DFT results

compound; symmetry; method; result
MgAg6Ga; P-1; r²SCAN; "ε2^inter(0.5 eV) 110; ε2^inter(0.75 eV) 75; ε2^inter(1 eV) 49; ε2^inter(1.25 eV) 28; ε2^inter(1.5 eV) 16; ε2^inter(2 eV) 7.4"
Fe2Rh5Cu; I4/mmm, #139; r²SCAN; density of states at the Fermi energy 0.65 per eV per atom